With DFT (PBEsol), we obtain for a C dopant on a N site (C_N) (site 2 of 3) in TiZrHfN3 (#5) (1 in every 15 substituted) a density of states within about 0.4 eV of the Fermi level of 0.366 states/eV per atom.